DFT results

compound & system & method & remark & result \\
\hline
bilayer of GaSe-type GaInS2 (S-Ga-In-S from the bottom) sliding from AbbA BccB to AbbA CaaC stacking & bottom-up stacking notation, uppercase anions & r2SCAN+rVV10 & not checked against measurements & sliding barrier (out of AbbA CaaC stacking) 13.90 meV per unit cell \\
bilayer of α-In2Se3-type In2Te3 (fourfold side down) on α-In2Se3-type In2Te3 (fourfold side up) sliding from AcBbA BaAcB to AcBbA CbBaC stacking & bottom-up stacking notation, uppercase anions & r2SCAN+rVV10 & not checked against measurements; a change to the β form may be easier than sliding & sliding barrier (out of AcBbA CbBaC stacking) 25.81 meV per unit cell; sliding barrier per area (out of AcBbA CbBaC stacking) 1.594 meV/Å²; sliding barrier (out of AcBbA BaAcB stacking) 21.20 meV per unit cell \\